DFT results

According to HSE, Li2Sr5Ca10Si4S18 (space group R-3m) has a calculated E_g of 1.44 eV.
According to r²SCAN, a Zr8Re(12-32) slab (space group R-3) has a specific surface energy of 1.72 J/m².
At the r²SCAN level, a Pb3Bi2Te6(1 0 -1) slab (space group C2/m) shows a specific surface energy of 0.16 J/m².
According to r2SCAN+rVV10, Zn2BeO3 (space group Imm2) has a cell volume per atom of 9.9 A^3/atom.